Crystal  Case  Method  Remark  Result
H-terminated Si(110) except at the reaction site  reaction H2Se(g) → SeH* + H* (dissociative adsorption) at two bonded surface atoms (bare Si and bare Si), 1.25 nm² supercell  HSE06-D3(BJ)//r²SCAN+rVV10 with a ωB97M-V cluster correction  r2SCAN+rVV10 missed its lab check on barriers  activation barrier (from the adsorbed state) 0.17 eV; transition-state energy (relative to the separated reactants) -0.70 eV; reverse barrier 2.24 eV
NH$_{2}$-covered α-cristobalite SiO$_{2}$(101) (4.9 groups per 100 Å²)  reaction N-H* + Si2Cl6 → N-Si(SiCl3)Cl2* + HCl (first ligand exchange; SiCl3 = trichlorosilyl), 1.63 nm² supercell  r²SCAN+rVV10  this method missed its lab check on barriers; a higher saddle may lie on the way; the surface is metastable, as it has a lower form  activation barrier (from the adsorbed state) 0.38 eV; transition-state energy (relative to the separated reactants) -0.54 eV; reverse barrier (from the adsorbed products) 0.25 eV; overall barrier (largest rise from any state to a later one, desorption included) 0.69 eV